Calculated properties

Q: What does GFN1-xTB (tight binding) give for HfGeSi4N8 [P1]?
A: The θ_D^el is 491.6 K.

Q: What does MACE-MPA-0 (machine-learned potential) give for GeHfO8Si2 [P21, monoclinic]?
A: The θ_D^el is 292.2 K.